* BaBiS$_{2}$F (P4/nmm): PBEsol directionally averaged hole effective mass (harmonic mean) 0.327 mₑ
* (311)-oriented L12 Au$_{3}$Cu surface, 4.8 Å thick: SevenNet-0 (machine-learned potential) γ$_{surf}$ 0.86 J/m²
* PtSnMoS$_{6}$ (P312): r2SCAN (remark: doubtful: it includes the strain energy of another functional's geometry) formation energy -0.45 eV per atom
* CuO (P4$_{2}$/mmc), gold replacing copper, sublattice concentration 1/16: MACE-MPA-0 (machine-learned potential) substitution energy 1.26 eV
* MgAgInSe3 (Cm): LAK calculated E$_{gap}$ 0.99 eV
* Zr$_{3}$GeO$_{8}$ (I$\bar{4}$2m), lead replacing germanium, sublattice concentration 1/4: MACE-MPA-0 (machine-learned potential) substitution energy 3.62 eV
* Mg$_{3}$Zn$_{3}$Se$_{4}$O$_{2}$ (R32): PBEsol+D3(BJ) calculated E$_{gap}$ 0.00 eV
* CuAl2-type FeGe$_{2}$, copper replacing germanium, sublattice concentration 1/16: PBEsol average DOS within approximately ±0.4 eV of the Fermi level 0.533 states/eV per atom, spin polarization ratio near the Fermi energy -24.57 %, total spin moment m$_{s}$ of the cell 9.272 Bohr magnetons, largest atomic spin magnetic moment 1.305 Bohr magnetons
* hexagonal InGaO3 (P63/mmc), Ir substituting for Ga, 1 in 6: MS1 (remark: doubtful: it includes the strain energy of another functional's geometry) substitution energy 6.23 eV
* CaLa2ThN4 (I4/mmm): PET-OMat-S (machine-learned potential) single-crystal elastic constant C44 69.30 GPa, Poisson's ratio from the Hill-averaged bulk and shear moduli 0.289, longitudinal acoustic velocity (polycrystalline average) 5.354 km s⁻¹, v$_{t}$ (polycrystal) 2.917 km s⁻¹, θ$_{D}$ from elastic constants 370.6 K
* (010)-oriented Mo$_{2}$AsS$_{2}$ surface (P2$_{1}$/m), 4.7 Å thick: r2SCAN (remark: doubtful) work function 4.42 eV
* TaV$_{5}$W$_{6}$, (001) surface slab, film thickness ~13 Å, {110}-oriented with respect to the parent cubic axes, Ti in place of the outermost V: HISS average DOS within approximately ±0.2 eV of the Fermi level 0.756 states/eV per atom
* Y$_{4}$Bi$_{3}$ (I$\bar{4}$3d): optB88-vdW average DOS within approximately ±0.4 eV of the Fermi level 0.933 states/eV per atom
* In$_{2}$Ga$_{3}$P$_{4}$As (Cm): sX-LDA calculated largest eigenvalue gap in the neighborhood of the Fermi level 0.667 eV, calculated occupied-unoccupied gap 0.667 eV
* Y$_{2}$Pd$_{6}$B (P4/mmm): r2SCAN+SOC average DOS within approximately ±0.4 eV of the Fermi level 0.351 states/eV per atom
* Hf$_{4}$CuSi (P4/mcc), neutral hafnium vacancy, 24-atom simulation cell: r2SCAN average DOS within approximately ±0.4 eV of the Fermi level 0.894 states/eV per atom
* ordered Hf$_{0.2}$Ti$_{0.8}$C (C2/m), neutral carbon vacancy (next to 2 Hf and 4 Ti), 30-atom simulation cell, with respect to the elemental phases: r2SCAN defect formation enthalpy ΔH$_{f}$ 1.04 eV
* TiRuSi (Pnma): r2SCAN average DOS within approximately ±0.4 eV of the Fermi level 0.443 states/eV per atom
* (110)-oriented MnAuAg surface (I4mm), 9.4 Å thick: LDA calculated E$_{gap}$ 0.00 eV
* BaMgAu$_{2}$Zn (I$\bar{4}$m2): PET-OMAD-S (machine-learned potential) lowest optical phonon frequency at Γ (imaginary shown as negative) 65.79 cm-1
* ScZrCoGe2 (C2/m), neutral Co-on-Sc antisite, 30-atom cell: r2SCAN mean radial displacement of the defect's first coordination shell (positive outward) -0.027 angstrom, maximum host-atom displacement 0.089 angstrom
* FeB-type ZrGe, hafnium replacing zirconium, sublattice concentration 1/16: PET-MAD-S 1.6 (machine-learned potential) substitution energy 0.41 eV
* Fe$_{3}$S (I$\bar{4}$): HISS net magnetic moment μ 2.12 μB/atom
* Zr$_{6}$GaBi$_{2}$ (P$\bar{6}$2m): PET-OMat-S (machine-learned potential) (remark: without LO-TO splitting) highest Γ-point phonon frequency 270 cm-1